Simulation summary

A substitutional zinc impurity at the aluminum site in alpha-Al2O3 (charge +1, spin 1, about C3 symmetry, nucleus: Al with 6 O at 1.84 to 1.98 Å, 1.9 Å from the atom with the most spin, mean of 3 alike) was studied in DD-PBE0 on HSE06 geometries (remark: the sign means little, as η is near 1), where its aluminum-27 nuclear quadrupole coupling eQV_zz/h equals -2.47 MHz.
Within HSE06 hybrid DFT, a nitrogen-on-aluminum antisite in wurtzite AlN (charge -3, spin 1/2, about C1 symmetry, nucleus: Al with 4 N at 1.81 to 1.90 Å, 2.89 Å from the atom with the most spin) (remark: the sign means little, as η is near 1) is found to have an aluminum-27 nuclear quadrupole coupling eQV_zz/h of 4.38 MHz and an EFG asymmetry parameter η of 0.94.